Calculated properties

According to r2SCAN+U, Pb2CrOsO6 [P4/mmm, #123] has a density of 10.27 g/cm³. At the r2SCAN+rVV10 level, Ba4InSbTe4 [P3m1, #156] shows a density of 5.18 g/cm³ and a cohesive energy per atom of 4.07 eV per atom. According to r2SCAN, Na3LuSb2 [I-42d, #122] has a density of 4.29 g/cm³, a ΔE vs. competing phases of 40 meV atom⁻¹ and a cohesive energy per atom of 2.86 eV per atom. In experiments on AgF2 (orthorhombic, Pbca), the density is 5.942 g/cm³. According to r2SCAN, silver(II) fluoride [Cmce, #64] has a density of 5.77 g/cm³.